Computed values

Calculations on EuSi(PO4)2 [C2/m] with r²SCAN yield a nearest neighbours (P–O) of 1.51 Å, a nearest neighbours (Si–O) of 1.72 Å and a nearest neighbours (Eu–O) of 2.60 Å. With r²SCAN, we obtain for TiCoAl [P6_3/mmc] a nearest neighbours (Co–Co) of 2.40 Å, a nearest neighbours (Ti–Co) of 2.46 Å, a nearest neighbours (Ti–Al) of 2.67 Å and a nearest neighbours (Al–Al) of 2.69 Å.